First-principles data

According to r2SCAN+U, CuO8S2Zn [P21/c, monoclinic] has a formation energy of -1.5 eV/atom. At the r2SCAN+rVV10 level, BiNa4Sb3Te8 [R-3m, rhombohedral] shows an energy above hull of 1 meV/atom, a cohesive energy of 2.78 eV/atom, a density of 5.58 g/cm³ and a formation energy with spin-orbit coupling of -0.536 eV/atom. At the r2SCAN+rVV10 level, CaYAgTe3 [C2/m] shows an electron mass (along c) of 0.25 m_e, an electron mass (along b) of 0.30 m_e and an electron mass (normal to the bc plane) of 1.1 m_e. At the r²SCAN level, Al3CaLiN4 [I41/a, tetragonal] shows an electrons per atom (filled shells, Al 3p) of 0.9, a band centre from the valence band top (filled shells, Al 3p) of -3.22 eV, an electrons per atom (filled shells, N 2p) of 4.7 and a band centre from the valence band top (filled shells, N 2p) of -2.22 eV.